amorphous Ga-Zn mixed oxide with a molar Ga-to-Zn ratio of 5:1, O atom (bonded to 2 Ga and 1 Zn; to 3 Ga and 1 Zn without the defect; 3.21 Å from the defect) at interstitial H (charge -1; as H on metal; nearest metals Zn at 1.7 Å, Ga at 1.7 Å, Ga at 2.6 Å, Ga at 2.6 Å and Ga at 3.3 Å) by HSE06 on r²SCAN geometries (remark: such values missed their lab check; a learned potential made the glass; usually not the lowest form at this charge) -> quadrupole coupling C_Q of ¹⁷O -2.88 MHz
amorphous In-Ga mixed oxide with a molar In-to-Ga ratio of 1:5, O atom (bonded to 1 In and 2 Ga; 2.80 Å from the defect) at interstitial H (charge -1; as a hydroxyl; nearest metals Ga at 2.2 Å, Ga at 2.3 Å, Ga at 2.3 Å, Ga at 2.6 Å and Ga at 2.7 Å) by r2SCAN meta-GGA (remark: such values missed their lab check; a learned potential made the glass; metals trap two of the electrons, and in HSE06 such forms are almost never as stable as charge +1; includes a lasting rearrangement of the glass) -> quadrupole coupling C_Q of ¹⁷O 3.48 MHz, field-gradient asymmetry η 0.83
amorphous multicomponent oxide with In, Ga and Zn cations in a mole ratio of 1:3:6, O atom (bonded to 2 In and 2 Zn; 2.69 Å from the defect) at an O vacancy holding one H (charge +1; as H on metal; the missing O was bonded to 3 In and 1 Zn; nearest metals In at 2.2 Å, In at 2.5 Å, Zn at 2.5 Å, In at 2.5 Å and In at 3.0 Å) by LAK on r²SCAN geometries (remark: such values missed their lab check; a learned potential made the glass) -> quadrupole coupling C_Q of ¹⁷O -1.54 MHz
amorphous Ga-Zn mixed oxide with a molar Ga-to-Zn ratio of 2:1, O atom (bonded to 2 Ga and 1 Zn at 1.83 to 1.94 Å), pristine, quenched model 5 by r2SCAN meta-GGA (remark: such values missed their lab check; a learned potential made the glass) -> quadrupole coupling C_Q of ¹⁷O 5.19 MHz, field-gradient asymmetry η 0.28
amorphous In-Zn oxide (In:Zn = 2:1), O atom (bonded to 3 In and 1 Zn at 2.04 to 2.41 Å), defect-free, quenched sample 7 by r2SCAN meta-GGA (remark: such values missed their lab check; a learned potential made the glass; the sign means little, as η is near 1) -> quadrupole coupling C_Q of ¹⁷O -3.30 MHz, field-gradient asymmetry η 0.98
amorphous Ga-Zn oxide (Ga:Zn = 1:5), O atom (bonded to 1 Ga and 3 Zn; 2.79 Å from the defect) at an O vacancy (charge +2; the missing O was bonded to 2 Ga and 1 Zn; nearest metals Zn at 2.3 Å, Ga at 2.9 Å, Ga at 2.9 Å, Zn at 3.0 Å and Zn at 3.2 Å) by LAK on r²SCAN geometries (remark: such values missed their lab check; a learned potential made the glass; includes a lasting rearrangement of the glass) -> quadrupole coupling C_Q of ¹⁷O 2.27 MHz
a-InGaZnO₄ cooled at a rate of 3 × 10¹² K/s, O atom (bonded to 2 In and 1 Zn; 2.71 Å from the defect) at an O vacancy holding one H (charge -1; as H on metal; the missing O was bonded to 2 Ga and 2 Zn; nearest metals Ga at 1.6 Å, Zn at 1.7 Å, Zn at 2.0 Å, Ga at 2.5 Å and Zn at 3.4 Å) by LAK on r²SCAN geometries (remark: such values missed their lab check; a learned potential made the glass; it may ionize in a larger cell; metals trap two of the electrons, and in HSE06 such forms are almost never as stable as charge +1; the sign means little, as η is near 1) -> quadrupole coupling C_Q of ¹⁷O 4.29 MHz
amorphous multicomponent oxide with In, Ga and Zn cations in a mole ratio of 1:2:1, O atom (bonded to 1 In and 2 Ga; 2.86 Å from the defect) at an O vacancy holding two H (charge 0; as two H on metals; the missing O was bonded to 2 Ga and 1 Zn; nearest metals Zn at 1.7 Å, Ga at 1.9 Å, Ga at 2.1 Å, Ga at 3.1 Å and Zn at 3.3 Å) by HSE06 on r²SCAN geometries (remark: such values missed their lab check; a learned potential made the glass) -> quadrupole coupling C_Q of ¹⁷O 5.70 MHz
amorphous multicomponent oxide with In, Ga and Zn cations in a mole ratio of 5:1:6, O atom (bonded to 3 In and 1 Zn at 2.03 to 2.21 Å), pristine, quenched model 5 by r2SCAN meta-GGA (remark: such values missed their lab check; a learned potential made the glass) -> quadrupole coupling C_Q of ¹⁷O -2.22 MHz, field-gradient asymmetry η 0.26
amorphous Ga₂O₃, O atom (bonded to 3 Ga; 3.44 Å from the defect) at an O vacancy (charge +2; the missing O was bonded to 3 Ga; nearest metals Ga at 1.9 Å, Ga at 2.4 Å, Ga at 2.7 Å, Ga at 3.0 Å and Ga at 3.2 Å) by LAK on r²SCAN geometries (remark: such values missed their lab check; a learned potential made the glass) -> quadrupole coupling C_Q of ¹⁷O 5.73 MHz
amorphous In-Zn oxide (In:Zn = 1:2), O atom (bonded to 2 In and 1 Zn; 3.19 Å from the defect) at an O vacancy with one H 2.5 Å away (charge -1; as H on metal; the missing O was bonded to 1 In and 3 Zn; the metals nearest to the vacant site are In at 1.6 Å, Zn at 1.8 Å, Zn at 1.8 Å, Zn at 2.1 Å and In at 3.4 Å) by r2SCAN meta-GGA (remark: such values missed their lab check; a learned potential made the glass; it may ionize in a larger cell; metals trap two of the electrons, and in HSE06 such forms are almost never as stable as charge +1) -> quadrupole coupling C_Q of ¹⁷O 2.57 MHz, field-gradient asymmetry η 0.20
amorphous multicomponent oxide with In, Ga and Zn cations in a mole ratio of 1:3:2, O atom (bonded to 1 In, 1 Ga and 2 Zn; 2.79 Å from the defect) at an O vacancy with one H 2.1 Å away (charge -1; as H on metal; the missing O was bonded to 1 In, 1 Ga and 1 Zn; the metals nearest to the vacant site are Zn at 1.5 Å, Ga at 1.6 Å, In at 2.4 Å, Ga at 3.1 Å and Zn at 3.3 Å) by LAK on r²SCAN geometries (remark: such values missed their lab check; a learned potential made the glass; the structure isn't a minimum in HSE06; metals trap two of the electrons, and in HSE06 such forms are almost never as stable as charge +1) -> quadrupole coupling C_Q of ¹⁷O 1.51 MHz